First-principles data

Ti2MoNi (Fm-3m), on the lattice of Ti2MoAl; DFT-r2SCAN; near-Fermi-level density of states (DOS, window half-width ≈ 0.2 eV) 0.507 states/eV per atom; avg. Fermi velocity vF 3.262 10⁵ m/s; spin polarization ratio near the Fermi energy 13.70 %; maximum local spin moment 0.297 μB